When tetragonal Fe2In2Th4GePO10 (P4mm, no. 99) is calculated with r2SCANh (remark: the magnetic order is undecided), the magnetization M is 0.00 μB/atom.